- TaWN₂ [Cm], -0.8% biaxial strain in the (001) plane: DFT (r2SCAN) lattice constant a 16.75 Å, lattice parameter b 3.085 Å, c lattice constant 5.636 Å, volumetric mass density 13.44 g/cm^3, nearest-neighbor distance averaged over all atoms 2.010 Å, shortest Ta nearest-neighbour distance 1.991 Å
- Ga₄P₃As [Cm], -1.5% uniaxial strain along [010]: DFT-PBE lattice constant a 13.06 Å, lattice parameter b 3.877 Å, c lattice constant 6.840 Å, volumetric mass density 4.345 g/cm^3, nearest-neighbor distance averaged over all atoms 2.387 Å, shortest P nearest-neighbour distance 2.371 Å
- MoSe₂, ultrathin sheet: DFT-PBEsol lattice constant a 3.267 Å, nearest-neighbor distance averaged over all atoms 2.515 Å, thickness d from the bottommost to the topmost atom 3.329 Å, shortest Mo nearest-neighbour distance 2.515 Å, longest Mo bond length in the first coordination shell 2.515 Å
- W₃Mo₅N₈ [P3m1], +2.4% uniaxial strain along [0001]: DFT (r2SCAN) lattice constant a 2.835 Å, c lattice constant 23.52 Å, volumetric mass density 11.60 g/cm^3, nearest-neighbor distance averaged over all atoms 2.165 Å, shortest N nearest-neighbour distance 2.130 Å, longest N bond length in the first coordination shell 2.294 Å
- Cr₂Si [P-3m1]: DFT-PBE (remark: doubtful) lattice constant a 4.081 Å, c lattice constant 4.957 Å, volumetric mass density 6.135 g/cm^3, nearest-neighbor distance averaged over all atoms 2.449 Å, shortest Cr nearest-neighbour distance 2.434 Å, longest Cr bond length in the first coordination shell 2.938 Å
- Sc₂Ge₂Te₅ [P-3m1], +2% biaxial strain in the (0001) plane: rev-vdW-DF2 lattice constant a 4.254 Å, c lattice constant 16.81 Å, volumetric mass density 5.503 g/cm^3, nearest-neighbor distance averaged over all atoms 2.935 Å, shortest Ge nearest-neighbour distance 2.982 Å, longest Ge bond length in the first coordination shell 3.017 Å
- Y₂O₃ [R-3c], -2.4% biaxial strain in the (11-20) plane: DFT-PBE lattice constant a 5.729 Å, c lattice constant 14.82 Å, volumetric mass density 5.229 g/cm^3, nearest-neighbor distance averaged over all atoms 2.217 Å, shortest O nearest-neighbour distance 2.216 Å, longest O bond length in the first coordination shell 2.360 Å; vs expt.: unstrained Y2O3 (cubic, Mn2O3 type, Ia-3): density = 5.01 g/cm³ (X-ray cell dimensions)
- Mg₃Se₂S [Cmc2₁], +1% biaxial strain in the (010) plane: DFT-PBEsol lattice constant a 12.60 Å, lattice parameter b 7.112 Å, c lattice constant 6.720 Å, volumetric mass density 2.901 g/cm^3, nearest-neighbor distance averaged over all atoms 2.493 Å, shortest S nearest-neighbour distance 2.453 Å